{"formula": "orthorhombic ZnHgSSe", "sg": "Pmm2, orthorhombic", "case": "+3% biaxial (001) strain at constant perpendicular cell length", "xc": "HSE06", "calculated band gap [eV]": 1.0}